Calculations on La3Mg3AuTl2 in P-62m with r²SCAN yield a field gradient Vzz (Au) of -6.97 ×10²¹ V/m², a field gradient's asymmetry (Au) of 0.00, a quadrupole coupling size (Au) of 92.2 MHz and a highest NQR line (Au) of 46.1 MHz.
Calculations on BaCa$_{2}$LaAu in P4/mmm with r²SCAN yield a field gradient Vzz (Au) of 38.2 ×10²¹ V/m², a field gradient's asymmetry (Au) of 0.00, a quadrupole coupling size (Au) of 505 MHz and a highest NQR line (Au) of 252 MHz.
Calculations on IrAsO$_{4}$ in I4$_{1}$md with r²SCAN yield a field gradient Vzz (Ir) of -12.4 ×10²¹ V/m², a field gradient's asymmetry (Ir) of 0.51, a quadrupole coupling size (Ir) of 244 MHz and a highest NQR line (Ir) of 127 MHz.
With r²SCAN, we obtain for NbRuPt$_{2}$ in P4/mmm a field gradient Vzz (Ru) of -2.57 ×10²¹ V/m².
Calculations on CsAuBr4 in C2/c with r²SCAN+rVV10 yield a field gradient Vzz (Au) of 4.47 ×10²¹ V/m² and a field gradient's asymmetry (Au) of 0.56.
Calculations on Cs$_{2}$K$_{2}$HgBi$_{2}$ in R-3m with r²SCAN+rVV10 yield a field gradient Vzz (Hg) of -61.3 ×10²¹ V/m², a field gradient's asymmetry (Hg) of 0.00, a quadrupole coupling size (Hg) of 574 MHz and a highest NQR line (Hg) of 287 MHz.
Calculations on Mg3Ir2Al in Fd-3m with r²SCAN yield a field gradient Vzz (Ir) of -13.8 ×10²¹ V/m² and a field gradient's asymmetry (Ir) of 0.00.
Calculations on Ca$_{2}$MnPt$_{3}$ in R-3m with r²SCAN yield a field gradient Vzz (Pt) of -27.3 ×10²¹ V/m² and a field gradient's asymmetry (Pt) of 0.85.
Calculations on La4PdCu in P4/mcc with r²SCAN yield a field gradient Vzz (La) of -10.9 ×10²¹ V/m², a field gradient's asymmetry (La) of 0.84, a quadrupole coupling size (La) of 54.5 MHz and a highest NQR line (La) of 10.8 MHz.
Calculations on V$_{2}$Rh$_{6}$Pt in C2/m with r²SCAN yield a field gradient Vzz (Pt) of -9.77 ×10²¹ V/m² and a field gradient's asymmetry (Pt) of 0.03.
Calculations on La$_{3}$Rh$_{2}$IrSn$_{3}$ in P-62m with r²SCAN yield a field gradient Vzz (Ir) of -1.30 ×10²¹ V/m², a field gradient's asymmetry (Ir) of 0.00, a quadrupole coupling size (Ir) of 25.6 MHz and a highest NQR line (Ir) of 12.8 MHz.
Calculations on MgHgS2 in Pmc21 with r²SCAN yield a field gradient Vzz (Hg) of -2.71 ×10²¹ V/m² and a field gradient's asymmetry (Hg) of 0.04.
Calculations on V$_{4}$Au$_{2}$CN in P-3m1 with r²SCAN yield a field gradient Vzz (Au) of -21.0 ×10²¹ V/m², a field gradient's asymmetry (Au) of 0.00, a quadrupole coupling size (Au) of 277 MHz, a highest NQR line (Au) of 139 MHz and a field gradient Vzz (C) of 0.01 ×10²¹ V/m².
With r²SCAN, we obtain for Gd2RhAu in Amm2 a field gradient Vzz (Au) of 15.9 ×10²¹ V/m², a field gradient's asymmetry (Au) of 0.64, a quadrupole coupling size (Au) of 211 MHz and a highest NQR line (Au) of 112 MHz.
With r²SCAN+rVV10, we obtain for AuSn$_{4}$Te$_{5}$ in I4/mmm a field gradient Vzz (Au) of -4.12 ×10²¹ V/m², a field gradient's asymmetry (Au) of 0.00, a quadrupole coupling size (Au) of 54.5 MHz and a highest NQR line (Au) of 27.3 MHz.
Calculations on Ca$_{3}$AuSi$_{3}$ in C2/m with r²SCAN yield a field gradient Vzz (Au) of 45.9 ×10²¹ V/m², a field gradient's asymmetry (Au) of 0.01, a quadrupole coupling size (Au) of 608 MHz and a highest NQR line (Au) of 304 MHz.
With r²SCAN, we obtain for HfTi$_{2}$Ir in Immm a field gradient Vzz (Ir) of 22.1 ×10²¹ V/m², a field gradient's asymmetry (Ir) of 0.20, a quadrupole coupling size (Ir) of 436 MHz and a highest NQR line (Ir) of 219 MHz.
Calculations on Sr$_{2}$AuIn$_{5}$ in Cmcm with r²SCAN yield a field gradient Vzz (Au) of 28.9 ×10²¹ V/m², a field gradient's asymmetry (Au) of 0.13, a quadrupole coupling size (Au) of 382 MHz and a highest NQR line (Au) of 191 MHz.
With r²SCAN, we obtain for Sc$_{2}$AuAlC in P4/mmm a field gradient Vzz (Au) of 9.36 ×10²¹ V/m² and a field gradient's asymmetry (Au) of 0.00.
Calculations on Ba$_{2}$Pd$_{6}$AuB in R-3m with r²SCAN yield a field gradient Vzz (B) of 0.11 ×10²¹ V/m², a quadrupole coupling size (B) of 0.105 MHz and a highest NQR line (B) of 0.053 MHz.
Calculations on EuIr$_{3}$Ge$_{7}$ in R-3c with r²SCAN yield a field gradient Vzz (Eu) of 2.38 ×10²¹ V/m², a quadrupole coupling size (Eu) of 52.0 MHz, a highest NQR line (Eu) of 15.6 MHz, a field gradient Vzz (Ir) of 8.36 ×10²¹ V/m² and a field gradient's asymmetry (Ir) of 0.72.
Calculations on K2CaHgSb2 in Ibam with r²SCAN+rVV10 yield a field gradient Vzz (Hg) of -7.32 ×10²¹ V/m², a field gradient's asymmetry (Hg) of 0.88, a quadrupole coupling size (Hg) of 68.5 MHz and a highest NQR line (Hg) of 38.4 MHz.
With r²SCAN, we obtain for Ca$_{5}$PtGa$_{2}$ in I4/mcm a field gradient Vzz (Pt) of -9.90 ×10²¹ V/m² and a field gradient's asymmetry (Pt) of 0.00.
Calculations on K$_{2}$BaHgBi$_{2}$ in Pmc2$_{1}$ with r²SCAN+rVV10 yield a field gradient Vzz (Hg) of -9.44 ×10²¹ V/m² and a field gradient's asymmetry (Hg) of 0.92.
Calculations on LaIrPtSn$_{2}$ in P4/nmm with r²SCAN yield a field gradient Vzz (Ir) of -0.94 ×10²¹ V/m² and a field gradient's asymmetry (Ir) of 0.00.
Calculations on MgAuGa$_{3}$ in P2$_{1}$/m with r²SCAN yield a field gradient Vzz (Au) of -12.7 ×10²¹ V/m² and a field gradient's asymmetry (Au) of 0.22.
Calculations on Hf$_{5}$Fe$_{4}$Pt in P4/mmm with r²SCAN yield a field gradient Vzz (Pt) of -12.2 ×10²¹ V/m² and a field gradient's asymmetry (Pt) of 0.10.
With r²SCAN, we obtain for SrIr$_{4}$Ge$_{6}$ in I-42m a field gradient Vzz (Ir) of 11.7 ×10²¹ V/m² and a field gradient's asymmetry (Ir) of 0.16.
With r²SCAN, we obtain for La$_{2}$PtCu in Pmc2$_{1}$ a field gradient Vzz (Pt) of -21.6 ×10²¹ V/m² and a field gradient's asymmetry (Pt) of 0.92.
Calculations on PbCuOsO$_{5}$ in C2/c with r²SCAN+U yield a field gradient Vzz (Os) of 18.3 ×10²¹ V/m², a field gradient's asymmetry (Os) of 0.62, a quadrupole coupling size (Os) of 381 MHz and a highest NQR line (Os) of 203 MHz.
Calculations on Rh$_{5}$AuIn$_{4}$ in P4/mmm with r²SCAN yield a field gradient Vzz (Au) of 1.19 ×10²¹ V/m², a field gradient's asymmetry (Au) of 0.00, a quadrupole coupling size (Au) of 15.7 MHz and a highest NQR line (Au) of 7.86 MHz.
Calculations on Ti6Co5Pt in Immm with r²SCAN yield a field gradient Vzz (Pt) of -3.08 ×10²¹ V/m² and a field gradient's asymmetry (Pt) of 0.43.